Simulation summary

Compound  Symmetry  Functional  Result
ordered Rb2Se0.5S0.5  R-3m  r2SCAN+rVV10  Rb–S nearest-neighbor distance 3.33 Å; Rb–Se nearest-neighbor distance 3.42 Å
CuRu2Sc4  R-3m  DFT-r2SCAN  average volume per atom 18.4 Å³/atom